When Mn3FeCo4 (P4/mmm) is calculated with phonons alone in PBEsol, with the spins held in order, at 300 K, the electron mean free path due to electron-phonon scattering at 300 K is 18.6 nm and the ρ$_{ph}$(300 K) is 11.44 μΩ-cm.